First-principles data

Task: estimate the HSE06 result for the (100) face of ordered SrSe0.8Te0.2 (#87) (19.9 Å slab).
Answer: mean nearest-neighbour (NN) spacing 3.077 Å, z_max − z_min of the slab's atomic positions 19.03 Å and separation of the closest pair of atoms 2.961 Å

Task: estimate the r2SCAN result for the (10-10) face of MoPd2Au2 (#164) (9.7 Å slab).
Answer: mean nearest-neighbour (NN) spacing 2.680 Å, z_max − z_min of the slab's atomic positions 8.807 Å and separation of the closest pair of atoms 2.457 Å

Q: What does r2SCAN give for the (10-10) face of LaScNi2Ga2 (#164) (7.4 Å slab)?
A: The mean nearest-neighbour (NN) spacing is 2.524 Å, the z_max − z_min of the slab's atomic positions is 5.513 Å and the separation of the closest pair of atoms is 2.321 Å.

Q: What does r2SCAN give for the (100) face of Ba3Al2Sn2 (#71) (9.1 Å slab)?
A: The mean nearest-neighbour (NN) spacing is 3.056 Å, the z_max − z_min of the slab's atomic positions is 7.369 Å and the separation of the closest pair of atoms is 2.533 Å.

Task: estimate the PBEsol result for the (010) face of Ba2CaMoO6 (#12) (5.9 Å slab).
Answer: mean nearest-neighbour (NN) spacing 2.085 Å, z_max − z_min of the slab's atomic positions 5.060 Å and separation of the closest pair of atoms 1.781 Å

Q: What does r2SCAN give for the (100) face of Zr8Cu (#139) (4.7 Å slab)?
A: The mean nearest-neighbour (NN) spacing is 2.905 Å, the z_max − z_min of the slab's atomic positions is 3.060 Å and the separation of the closest pair of atoms is 2.730 Å.

Task: estimate the PBEsol result for the (100) surface of Fe5Pt5Pd2 (C2/m) (18.1 Å film).
Answer: mean nearest-neighbour (NN) spacing 2.578 Å, z_max − z_min of the slab's atomic positions 16.66 Å and separation of the closest pair of atoms 2.462 Å

Task: estimate the r2SCAN result for the (110) surface of BaCd (Pm-3m) (11.7 Å film).
Answer: mean nearest-neighbour (NN) spacing 3.522 Å, z_max − z_min of the slab's atomic positions 9.143 Å and separation of the closest pair of atoms 3.503 Å

Q: What does r2SCAN give for the (10-10) face of Sc2GeS (#166) (4.3 Å slab)?
A: The mean nearest-neighbour (NN) spacing is 2.587 Å, the z_max − z_min of the slab's atomic positions is 3.546 Å and the separation of the closest pair of atoms is 2.509 Å.

Q: What does PBEsol give for the (110) surface of HfMnIrRh (F-43m) (4.4 Å film)?
A: The mean nearest-neighbour (NN) spacing is 2.587 Å, the z_max − z_min of the slab's atomic positions is 2.360 Å and the separation of the closest pair of atoms is 2.570 Å.

Q: What does r2SCAN give for the (10-11) face of Pd3Sn4 (#166) (11.0 Å slab)?
A: The mean nearest-neighbour (NN) spacing is 2.693 Å, the z_max − z_min of the slab's atomic positions is 9.331 Å and the separation of the closest pair of atoms is 2.647 Å.

Task: estimate the r2SCAN result for the (100) surface of Y4N3 (I4/mmm) (12.2 Å film).
Answer: mean nearest-neighbour (NN) spacing 2.368 Å, z_max − z_min of the slab's atomic positions 10.00 Å and separation of the closest pair of atoms 2.302 Å

Q: What does r2SCAN give for the (10-10) face of Y3CuAl5 (#189) (6.0 Å slab)?
A: The mean nearest-neighbour (NN) spacing is 2.743 Å, the z_max − z_min of the slab's atomic positions is 4.826 Å and the separation of the closest pair of atoms is 2.672 Å.

Task: estimate the r2SCAN result for the (11-20) face of anti-CdCl2-type caesium oxide (10.3 Å slab).
Answer: mean nearest-neighbour (NN) spacing 2.710 Å, z_max − z_min of the slab's atomic positions 8.695 Å and separation of the closest pair of atoms 2.601 Å

Task: estimate the r2SCAN result for the (11-20) surface of GaAl3N2P2 (P3m1) (8.7 Å film).
Answer: mean nearest-neighbour (NN) spacing 2.030 Å, z_max − z_min of the slab's atomic positions 8.219 Å and separation of the closest pair of atoms 1.790 Å

Q: What does r2SCAN give for the (010) face of MgZrNi2 (#38) (8.4 Å slab)?
A: The mean nearest-neighbour (NN) spacing is 2.499 Å, the z_max − z_min of the slab's atomic positions is 6.772 Å and the separation of the closest pair of atoms is 2.388 Å.